hafnium tin sulfide (HfSn₂S₆) (C2/m); DFT-LDA; heat of formation -0.87 eV/atom
ordered TiSnS₀.₅Se₃.₅ (Cm), two-dimensional structure, 1 layer thick; r2SCAN meta-GGA (remark: doubtful: it includes the strain energy of another functional's geometry); heat of formation -0.80 eV/atom
intermetallic SrRuIrGa₂ (I-4m2); PET-OMat-S (machine-learned potential); heat of formation -0.37 eV/atom
Zr₆N₆TeS₂ (P-31m); r2SCAN+SOC; heat of formation -1.83 eV/atom
intermetallic TaPt₃Ni (C2/c); SevenNet-0 (machine-learned potential); heat of formation -0.56 eV/atom
Y2Rh2Zn (C2/c); r2SCAN meta-GGA; heat of formation -0.80 eV/atom
Zr2CoGe (P21/m); MACE-MPA-0 (machine-learned potential); heat of formation -0.60 eV/atom
intermetallic Sr₃CaPt₂Pd (R3m); vdW-DF-C09; heat of formation -0.68 eV/atom
Sr₄AsPClBr (P2/m); PET-OMAD-S (machine-learned potential); heat of formation -1.67 eV/atom
intermetallic YCu₄Ga₆ (P-6m2); MACE-MPA-0 (machine-learned potential); heat of formation -0.24 eV/atom
ordered Ta₀.₃₇₅Nb₀.₆₂₅Co (Cm); GGA-PBEsol; heat of formation -0.21 eV/atom
tantalum niobium nitride (Ta₃NbN₅) (Cm); GGA-PBEsol; heat of formation -1.29 eV/atom
1T-HfS2 (P-3m1), sheet, 1 layer; rev-vdW-DF2; heat of formation -1.65 eV/atom
GaAlBAs₃ (Cm); PET-OMAD-S (machine-learned potential); heat of formation -0.14 eV/atom
barium aluminum silicide (BaAl₂Si₂) (I4/mmm); DFT-LDA (remark: doubtful: it includes the strain energy of another functional's geometry); heat of formation -0.39 eV/atom
intermetallic Ag₂In₃Sn₂ (C2/m); r2SCAN meta-GGA; heat of formation 0.10 eV/atom